Crystal & Symmetry & Method & Result & observed \\
\hline
AlZr$_{3}$Ti$_{5}$WO$_{20}$ & No. 2 & r2SCANh & calculated minimum direct band gap 1.92 eV; crystal density 5.55 g cm⁻³; decomposition energy (negative if stable) 21 meV per atom & - \\
alpha-cristobalite GeO$_{2}$ & No. 92 & r2SCAN meta-GGA & ΔH$_{f}$ -1.7 eV/atom & GeO2 (phase not stated): formation enthalpy -536.8 kJ/mol (298 K) \\